Computed values

In the lab, AgLuMo2O8 (scheelite-type, I41/a) shows a band gap of 3.08 eV.
Task: estimate the N12-SX result for trigonal AgLuMo2O8 (#164).
Answer: theoretical Eg (direct) 4.875 eV

Task: estimate the SCAN result for L12 NbRu3 (-2.4% axial strain in the [110] direction).
Answer: DOS near EF (about ±0.2 eV) 1.073 states/eV per atom and ⟨vF⟩ 4.845 10⁵ m/s